Within r2SCAN meta-GGA, Mg2MnH7 (space group Fmm2) is found to have a theoretical bandgap of 2.28 eV.
Within r2SCAN+rVV10, RbAlSi (space group P4/nmm) is found to have a mean atomic volume of 26.3 Å^3/atom.